Simulation summary

According to r²SCAN with HSE06 band edges, the O self-interstitial (O_i) in orthorhombic calcium titanium oxide in No. 62 (remark: By its imaginary polar vibration the perfect crystal would distort at 0 K, and these numbers are for the undistorted form) has a no. of unpaired electrons for defect charge +2 of 0.00, a no. of unpaired electrons for defect charge +1 of 1, a no. of unpaired electrons for defect charge 0 of 0.00 and a no. of unpaired electrons for defect charge -2 of 0.00. At the r²SCAN with HSE06 band edges level, Co at the Sc position (CoSc) in calcium scandate in No. 227 (at the chemical potential limit most favorable to the defect) (remark: further charges may be stable) shows a formation energy for E_F in the middle of the band gap of 1.28 eV. According to r2SCAN, the (100) facet of antiperovskite manganese nickel nitride in No. 221 (outermost layer Mn2N, subsurface MnNi and, on the other side, outermost layer MnNi, subsurface Mn2N) has an average surface energy of 1.49 J m⁻² and a directionally averaged mean tensile surface stress f of 1.8 N/m. At the r2SCAN level, the (100) facet of Eu2In in No. 62 (outermost layer Eu, subsurface In) shows an electron work function of 2.8 eV. According to r²SCAN with HSE06 band edges, a vacant Ba site (VBa) in BaCa2MgSi2O8 in No. 147 (at the chemical potential limit most favorable to the defect) (remark: further charges may be stable) has a formation energy for E_F in the middle of the band gap of 0.16 eV. At the r2SCAN level, the (0001) facet of Fe3Rh4Zn in No. 166 (outermost layer Zn, subsurface Rh and, on the other side, outermost layer Rh, subsurface Fe and Rh) shows an average surface energy of 2.32 J m⁻² and a directionally averaged mean tensile surface stress f of 1.7 N/m. According to r²SCAN with HSE06 band edges, Si on Zn's site in BaZn2Si2O7 in Cmcm (in the growth that favours it most) (remark: further charges may be stable) has a formation energy for E_F in the middle of the band gap of 0.06 eV. According to r²SCAN+rVV10 with HSE06 band edges, Fe at the Sr position (FeSr) in Sr6SeS5 in No. 12 (Wyckoff 8j, x = 0.25, y = 0.33, z = 0.75) has a (0/1+) defect level above the top of the valence band of 1.22 eV, a (0/1+) defect level below the bottom of the conduction band of 2.14 eV, a (1-/0) defect level above the top of the valence band of 2.77 eV and a (1-/0) defect level below the bottom of the conduction band of 0.58 eV.